Calculated properties

formula  space group  functional  formation energy [eV/atom]
FePaO$_4$  I4$_1$md, No. 109  r2SCAN+U  -2.92